First-principles data

formula, system, functional, remark, binding energy to the surface (negative if bound) [eV]
RuO4 on Ru(0001) with 5.9 preadsorbed CH3 per nm², cell cross-section 1.02 nm^2, rev-vdW-DF2, this method missed its lab check on clean surfaces; an adsorbed state may be short-lived; it may split as it lands, -3.79